DFT results

1. AlGaPSb (R3m), (10-10) biaxial strain, ε = -1.5%: GGA-PBE cell volume per atom 25.0 A^3/atom